| Crystal | Symmetry | Case | Functional | Remark | Result |
|---|---|---|---|---|---|
| Ti3PtN | Pmmm | - | DFT (r2SCAN) | - | heat of formation -1.20 eV atom⁻¹ |
| cubic Zn<sub>2</sub>FeH<sub>6</sub> | Fm-3m | - | DFT (PBEsol) | - | min. optical phonon freq. at Γ (imag. as negative) -409.4 cm⁻¹; mean clamped-ion dielectric constant 8.536; orientationally averaged refractive index in the long-wavelength limit 2.922; birefringence (n<sub>e</sub> − n<sub>o</sub>) 0.000 |
| hexagonal LaPt<sub>3</sub>Al<sub>2</sub> | P6/mmm | shear strain of +2.25% between the [0001] and [11-20] directions | DFT (r2SCAN) | - | mean nearest-neighbour distance 2.661 Å; shortest center-to-vertex distance in the Al coordination polyhedron 2.539 Å; largest Al–ligand distance in the first coordination shell 2.588 Å |
| tetragonal Hf<sub>5</sub>Ag | P4/mmm | - | hybrid DFT (HSE06) | - | min. optical phonon freq. at Γ (imag. as negative) 56.30 cm⁻¹ |
| tetragonal LiZnAsO<sub>4</sub> | I-4 | - | hybrid DFT (HSE06) | - | min. optical phonon freq. at Γ (imag. as negative) 170.2 cm⁻¹ |
| Sn2Ge5C | Cmm2 | +0.8% biaxial strain in the (100) plane | DFT (r2SCAN) | - | largest Ge–ligand distance in the first coordination shell 2.608 Å; perpendicular strain ε<sub>⊥</sub> along the (100) normal -0.488 % |
| orthorhombic ZrMo<sub>2</sub>CN<sub>2</sub> | Imm2 | - | PBEsol+DMFT | - | largest screened d-shell local moment in the paramagnetic phase 0.162 Bohr magnetons; maximum instantaneous local moment of a d shell 1.737 Bohr magnetons; quasiparticle mass enhancement 1/Z 1.164 |
| MgAg2Cu | I4/mmm | -1.2% biaxial strain in the (110) plane | PET-OMAD-S (machine-learned potential) | - | mean atomic volume 15.4 A^3/atom |
| tetragonal TaNb<sub>2</sub>C<sub>2</sub> | P4/mbm | - | DFT (r2SCAN) | - | DOS within ~0.4 eV of E<sub>F</sub> 0.418 states/eV per atom; maximum zone-centre vibrational frequency of the computational cell 550.8 cm⁻¹; E<sub>mix</sub> (ref. Nb<sub>3</sub>C<sub>2</sub> and Ta<sub>3</sub>C<sub>2</sub>, both P4/mbm) -9.073 meV atom⁻¹ |
| monoclinic ordered Sc<sub>0.25</sub>In<sub>0.25</sub>Al<sub>0.5</sub>N | P2/m | - | PET-MAD-S 1.6 (machine-learned potential) | without LO-TO splitting | highest optical phonon frequency at Γ 709 cm⁻¹ |
| IrGaS | Pmn21 | - | DFT (PBEsol) | - | electron band mass 0.54 m_e |
| tetragonal Cd<sub>2</sub>SiS<sub>4</sub> | I-42m | - | SevenNet-0+D3(BJ) (machine-learned potential) | - | heat of formation -0.73 eV atom⁻¹ |
| BaRhCoP2 | I-4m2 | on the lattice of BaRhCoAs2 | DFT (r2SCAN) | - | magnetization M 0.20 μB/atom |
| cubic Cs<sub>2</sub>NaZnF<sub>6</sub> | Fm-3m | pressure: 4 GPa | r²SCAN+D3(BJ) | - | mean atomic volume 14.9 A^3/atom |
| rhombohedral Sc<sub>2</sub>YAl<sub>2</sub>N<sub>5</sub> | R3m | - | DFT (r2SCAN) | - | mean atomic volume 10.8 A^3/atom |
| monoclinic YScLu<sub>4</sub>Ta<sub>2</sub>O<sub>14</sub> | C2/m | - | DFT (r2SCAN) | - | mean clamped-ion dielectric constant 4.452; orientationally averaged refractive index in the long-wavelength limit 2.110 |
| ilmenite-type ZnGeO<sub>3</sub> | - | - | PET-OMat-S+D3(BJ) (machine-learned potential) | - | mean atomic volume 10.1 A^3/atom |
| L12 Pd<sub>3</sub>Sn | Pm-3m | +3.6% equibiaxial strain in (001), other strain components zero | DFT (PBEsol) | - | min. optical phonon freq. at Γ (imag. as negative) 84.76 cm⁻¹ |
| PbCd₃TeSSe₂ | Cm, #8 | - | DFT (PBEsol) | - | mean atomic volume 29.4 A^3/atom |
| Ag2SbTe | P-6m2 | - | hybrid DFT (HSE06) | - | heat of formation 0.07 eV atom⁻¹ |
| trigonal SrMgCu<sub>2</sub>Si<sub>2</sub> | P-3m1 | same cell size and shape as SrMgPt<sub>2</sub>Si<sub>2</sub> | TM | doubtful: the cell isn't fully relaxed | DOS within ~0.2 eV of E<sub>F</sub> 0.418 states/eV per atom |
| orthorhombic ordered In<sub>0.5</sub>Al<sub>0.5</sub>P<sub>0.5</sub>As<sub>0.5</sub> | Pmm2 | - | rVV10 | - | calculated band gap E<sub>g</sub> 0.64 eV |
| orthorhombic BaMg<sub>2</sub>SeS<sub>2</sub> | Immm | uniaxial [001] strain of +1.5% | DFT (r2SCAN) | - | min. optical phonon freq. at Γ (imag. as negative) 52.44 cm⁻¹; mean clamped-ion dielectric constant 4.822; orientationally averaged refractive index in the long-wavelength limit 2.196 |
| α-PbBiVO<sub>5</sub> | - | pressure: 5 GPa | DFT (PBEsol) | without LO-TO splitting | highest optical phonon frequency at Γ 855 cm⁻¹ |